DFT results

Compound	Symmetry	Case	Functional	Calculated largest spacing between adjacent energy levels near the Fermi level [eV]	Calculated energy gap between occupied and unoccupied states [eV]
triclinic TeI$_4$	P-1	selenium-for-tellurium substitution, sublattice concentration 1/6	LDA	0.846	0.846
Zn7S2Te5	R3m	neutral Te-on-Zn antisite (site 7 of 7), 42-atom cell	HSE06	1.250	1.250